DFT results

Calculations on Sr2V3O9 (Cc) with r2SCAN+U yield a [101]-direction electron mass of 1.2 m0. Calculations on FeW(PO4)2 (No. 11) with r2SCAN+U shifted to the HSE06 gap yield a calculated absorption onset relative to the band gap of 1.89 eV, a direct absorption onset at α = 10 μm⁻¹ of 4.56 eV, a direct optical absorption coefficient α at λ = 589 nm of 0.055 per μm and a theoretical maximum power conversion efficiency of a 0.5 μm thick solar cell from direct absorption of 3.1 %. With DFT-r2SCAN, we obtain for ordered Fe3Ga0.2Al0.8 (No. 123) a μ_Ga of -0.16 μ_B. Calculations on Rb2PH (No. 62) with r2SCAN+rVV10 shifted to the HSE06 gap yield a RI at 589 nm (along a) of 2.18, a n (E ∥ b, λ = 589 nm) of 2.30 and a refractive index n in the crystallographic c direction at λ = 589 nm of 2.10. With DFT-r2SCAN, we obtain for LaYSc6 (No. 187) a total magnetic moment per atom of 0.54 Bohr magnetons per atom. Calculations on Sr3GaSb3 (No. 64) with r2SCAN+rVV10 shifted to the HSE06 gap yield a RI at 589 nm (along a) of 4.02, a n (E ∥ b, λ = 589 nm) of 3.83 and a refractive index n in the crystallographic c direction at λ = 589 nm of 3.64. Calculations on BaSb2S4 (Cc) with r2SCAN+rVV10 shifted to the HSE06 gap yield a refractive index at 589 nm for light polarized at 61° to a of 2.98, a n (E ∥ b, λ = 589 nm) of 3.03 and a refractive index at 589 nm at 29° to the c axis of 3.14. Calculations on the 99Ru Mössbauer effect in InRuF6 (No. 12) with r2SCAN+rVV10 yield an isomer shift (IS) at the Ru site relative to Ru metal of -0.74 mm/s, a Ru quadrupole interaction eQV_zz of -1.27 mm/s, a Ru-site Vzz of -16.4 ×10²¹ V/m² and an EFG asymmetry (Ru) of 0.18. With DFT-HSE06, we obtain for Y2MnO2Se2 (No. 12) a calculated direct band gap of 2.88 eV. With r2SCAN shifted to the HSE06 gap, we obtain for RbY(TeO3)2 (No. 62) a direct absorption onset at α = 1 μm⁻¹ of 4.63 eV, a calculated absorption onset relative to the band gap of 0.34 eV, a direct absorption onset at α = 10 μm⁻¹ of 4.85 eV, a direct optical absorption coefficient α at λ = 589 nm of 0.00 per μm and a theoretical maximum power conversion efficiency of a 0.5 μm thick solar cell from direct absorption of 0.0 %. Calculations on Na5PbO5 (No. 12) with DFT-r2SCAN yield a total magnetic moment per atom of 0.09 Bohr magnetons per atom. With DFT-r2SCAN, we obtain for Pb4La3BiO14 (No. 5) a Bi-site Vzz of 17.9 ×10²¹ V/m², an EFG asymmetry (Bi) of 0.12, a magnitude of CQ(Bi) of 183 MHz and a Bi NQR frequency ν_NQR (highest line) of 30.5 MHz.